crystal; space group; theory; remark; result
VFe4Ir; C2/m; DFT-r2SCAN; -; "field gradient's asymmetry (V) 0.36; field gradient Vzz (Ir) 3.80 ×10²¹ V/m²; field gradient's asymmetry (Ir) 0.83"
vanadium aluminum boride (VAlB4); P6/mmm; DFT-r2SCAN; The state that began with all its spins parallel has lost its moments, and lies 20 meV per spin above this order in r2SCAN, which is far less than parallel spins do in the model. So its spins don't follow the model, and none of these values can be relied on; "Neel temperature 254 K; mean field temperature 353 K; fastest magnon speed 180 km/s"